DFT results

the aqueous cleavage of the Al-O bond of Al(OH)2(H2O)-OAl(OH)2(H2O) (a cluster model of Al2O3) by HBr, 3 further explicit waters, etchant at 1 mol/L, its parts already together, direct path with no adduct | LC-ωPBE-D3(BJ)/SMD//B3LYP-D4 (remark: this method missed its lab check; the change with temperature is unreliable; the metal has fewer neighbors than in many solids, so may react far more easily than its film; the metal may hold too few waters; ωB97M-V's barriers on metals are below measured ones; forms with a further bridge, which can be much lower, were left out) | log10 of the reaction rate per bond in 1/s from the Eyring equation at 80 °C with the preassociated etchant complex at 1 M: 5.7
wurtzite AlN (P63mc), interstitial H | DFT-r2SCAN | minimum H–N interatomic distance in charge state +1: 1.02 Å
orthorhombic ZrSi2 (Cmcm), (011) facet, outer planes as cut: Si/Zr/Si2/Zr at depths of 0.0/0.2/0.7/1.2 Å, axes: 3.7 × 14.8 × 3.7 Å | optB88-vdW//rev-vdW-DF2 (remark: not checked against measurements; the surface reconstructs far from this termination) | specific surface energy: 2.0 J m⁻²
α-AlF3 (01-12) surface with one additional AlF3 unit on it, ligand transfer F* + HCl → Cl* + HF, which hands Cl to the added Al atom (originally bonded to 5 F), 1.92 nm² surface cell | r2SCAN+rVV10 | d_Cl-Al (new bond, product): 2.06 Å
amorphous oxide with a metal composition of In:Ga:Zn = 3:1:2, O atom (bonded to 4 Zn at 1.91 to 2.21 Å), no defects, quench #1 | DFT-r2SCAN (remark: such values missed their lab check; a learned potential made the glass; the sign means little, as η is near 1) | oxygen-17 quadrupolar coupling C_Q: 2.23 MHz | ηQ: 0.99
a-InGaZnO4 obtained at a quenching rate of 3 K ps⁻¹, metal with a share of the trapped electrons at an O vacancy holding one H (charge -1; with two electrons trapped on metals) | LAK ΔSCF on r2SCAN geometries (remark: not checked against measurements; a learned potential made the glass; most sites may ionize in a larger cell; most sites are probably less stable than at charge +1) | Zn 2p binding energy shift scatter (1σ, 6 sites where the selected atom is Zn): 0.23 eV
V_O in a monoclinic-HfO2(001) stack between Ti3AlC(001) electrodes, 4-fold Hf-coordinated site in m-HfO2, 6.9 Å from the electrode's outermost plane at interface 1, 7.5×10¹³ cm⁻² | DFT-HSE06 (remark: one site in one model; includes a false magnetism of the electrode; not checked against measurements) | defect formation energy, EF set by the metal electrode, μ from the total energy of the O2 molecule: 6.44 eV | scavenging energy for moving this site's O to an interstitial site inside the electrode (negative = favourable): 2.45 eV | oxygen scavenging energy of this site, with the O filling an existing C vacancy of the electrode (negative = favorable): 1.18 eV | energy change on moving this site's O atom to the closer interface (negative if energetically favorable): 1.08 eV
initially bare W(110), then modified (added Cl: 10.6 per nm²), recoil ejection of Cl from the surface, kick along the outward normal to the Cl atom, which has 1 Cl-W bond to the surface and is outermost, 0.85 nm² cell at 0 K | DFT-r2SCAN (remark: this method missed its lab check on differences between elements' cohesive energies) | frozen-geometry removal energy E_rem of neutral Cl: 3.61 eV